Calculated properties

a shorted capacitor of tetragonal (P42/nmc) Hf0.5Zr0.5O2 (100) between O-ended IrO2(100) electrodes (8 cation planes thick, ordered alloy, clamped to the polar phase's lattice, pseudocubic indices, fourfold axis in the plane along the polar phase's long axis, rutile IrO2 strained to fit the film, abrupt single-domain model, at the wider of its two interfaces) was studied in r²SCAN+rVV10 (remark: not checked against measurements; an electrode reconstructed; the film reconstructed here), where its number of contacts per unit area between film O and electrode Ir atoms equals 7.6 per nm², its min. contact length (film O to electrode Ir) equals 1.95 Å, its avg. contact length, film O to electrode Ir equals 1.99 Å, its number of contacts per unit area between film Zr and electrode O atoms equals 3.8 per nm², its min. contact length (film Zr to electrode O) equals 2.05 Å and its avg. contact length, film Zr to electrode O equals 2.16 Å.

a shorted capacitor of polar (Pca21) Hf0.5Zr0.5O2 (001) on Ti-ended TiN(111) and under Ir(111) (8 cation planes thick, ordered alloy, rock-salt TiN and fcc Ir strained to fit the film, abrupt single-domain model, polarization counted from cubic fluorite, polarized toward the top interface, at the interface that the polarization points toward) was studied in r²SCAN+rVV10 (remark: not checked against measurements; the top electrode is strained by up to 6.9%), where its number of contacts per unit area between film O and electrode Ir atoms equals 7.6 per nm², its min. contact length (film O to electrode Ir) equals 2.12 Å, its avg. contact length, film O to electrode Ir equals 2.13 Å, its number of contacts per unit area between film Zr and electrode Ir atoms equals 15.1 per nm², its min. contact length (film Zr to electrode Ir) equals 2.82 Å and its avg. contact length, film Zr to electrode Ir equals 3.01 Å.